Calculated properties

DFT-r2SCAN run on 4H-SiC (space group P63mc), F on C's site next to Mg on Si's site, in its lowest form at each charge (remark: not checked against measurements) finished: V_rel (q = -1, E_F = VBM) = 10.5 Å^3, relaxation volume for q = -1, E_F at the CBM = 10.2 Å^3, linear strain dependence of the formation energy under in-plane biaxial tension on (001), defect charge -1, Fermi level pinned at the valence band edge = -71 meV/%, dE_f/dε for uniaxial stress ∥ [100] (ε > 0 in tension, q = -1, E_F = E_VBM, min. over orientations) = -63 meV/%, max ∂E_form/∂ε for [100] uniaxial stress, tension positive, maximum taken over orientations, charge state q = -1, ε_F = VBM = 39 meV/%
DFT-r2SCAN run on a-InGaO (In:Ga = 3:1), Ga atom (bonded to 4 O; 3.95 Å from the defect) at interstitial H (charge -1; as H on metal; nearest metals In at 1.8 Å, In at 1.9 Å, Ga at 2.8 Å, In at 3.1 Å and In at 3.4 Å) (remark: such values missed their lab check; a learned potential made the glass; usually not the lowest form at this charge) finished: gallium-71 quadrupolar coupling C_Q = 22.4 MHz, η (EFG) = 0.15
r2SCAN with HSE06 band edges run on HfZrO4 (space group P-1), interstitial Ta, an ordered alloy (remark: a lower state may be missing) finished: lowest stable charge state = -1 e
r2SCAN with HSE06 band edges run on Al₇BN₈ (space group Cm), Ag_B defect, alloy with ordered site occupancies finished: maximum stable charge state, q_max = 1 e, lowest stable charge state = -2 e
PBE0-D3(BJ)/SMD//B3LYP-D4 run on H₃PO₄ attack on the Si-O bond of Si(OH)₂-O in the Si(OH)₂O(SiH₂O)₃ ring, a cluster model of SiO₂, in water with H₃O⁺ present, associative reaction path, 1 M etchant as a preformed complex, 3 added explicit waters (remark: this method missed its lab check; in ωB97M-V/SMD it lies below a neighboring minimum, so is no barrier from that side) finished: Gibbs free energy of the second transition state (H transfer) relative to the separated reactants at 25 °C = 57.8 kJ mol⁻¹
a mean-field microkinetic model on r2SCAN+rVV10//rev-vdW-DF2 (worse than guessing on published processes) run on MoSi₂ deposited by thermal ALD (MoBr₄ pulse, then SiHCl₃ pulse, then H₂ pulse) on Mo/Si-terminated tetragonal MoSi₂(110), doses: 10 Pa for 2 s then 100 Pa for 10 s then 100 Pa for 10 s, with 5 s purges (remark: this model missed its lab check; growth from the precursor alone may be false; some by-products' volatility is assumed; no growth of MoSi2; that may be false, as this functional puts deposition too far uphill) finished: net Mo loading per cycle at T = 100 °C = 0.00 atoms/nm², net Si loading per cycle at T = 100 °C = 0.00 atoms/nm², net Mo loading per cycle at T = 200 °C = 0.078 atoms/nm², net Si loading per cycle at T = 200 °C = 0.16 atoms/nm²
r2SCAN on r2SCAN+rVV10 geometries run on a free-standing (0001) film of 4 cation layers cut from hexagonal (P-3m1) La2O3, indexed on a 3.9 × 3.9 × 6.1 Å cell, 2×2 cell, with 3 HCl taken up on each face per 53 Å² cell (remark: not checked against measurements; the film left that phase as it relaxed, and what it became depends on the search; the phase may yet survive in DFT; sensitive to the arrangement of H) finished: size of the vacuum-level shift from one face to the other = 0.10 eV
ωB97M-V//ωB97X-D3(BJ) run on gas-phase dissociation PdF(acac)⁺ → PdF + acac⁺ (rearranged), acac: acetylacetonato (remark: not checked against measurements) finished: energy of dissociation at 0 K = 2.15 eV
ωB97X-D3(BJ) run on the transition state of the gas-phase protolysis RuF5 + CH3CH2OH → Ru(CH3CH2O)F4 + HF, quartet path finished: distance between the Ru and F atoms of the bond being broken = 2.11 Å, Ru–F Mayer BO (bond being broken) = 0.43, distance between the H and O atoms of the bond being broken = 1.40 Å, H–O Mayer BO (bond being broken) = 0.26, r(Ru–O) for the bond being formed = 1.93 Å, Mayer bond order (MBO) of the Ru–O bond being formed = 0.78
optB88-vdW//rev-vdW-DF2 run on reaction Co(tmeda)Cl2* → Co(CH3N(CH2)CH2CH2N(CH3)CH3)Cl2* + H* on Co/Si-terminated CoSi(100) precovered with 6.4 Cl per nm², 1.56 nm² cell, tmeda: tetramethylethylenediamine (remark: the same calculation in rev-vdW-DF2 missed its lab check on clean surfaces' barriers; the barrier may be too low, as DFT didn't follow the whole path; the clean surface was searched harder than the layer; it binds differently on the clean surface) finished: transition-state energy relative to that on the clean surface, both referenced to the gas phase = 2.35 eV
DFT-r2SCAN run on one Ti atom inserted into a silicon-rich a-SiN:H network containing 13% hydrogen, charge 0 e, most stable site in each amorphous cell, cell-averaged (remark: the glass is a bond-switching model) finished: total spin magnetic moment = 1 μB
PBEsol on HSE06 geometries run on m-ZrO₂, Ru_Zr defect, charge -3, spin 1/2, about C1 symmetry, nucleus: Ru with 4 O at 1.98 to 2.13 Å and 2 Zr at 2.68 to 2.79 Å, part of the defect and with the most spin (remark: this charge is never the stable one) finished: N↑ − N↓ in the atom's Voronoi cell = 0.856 electrons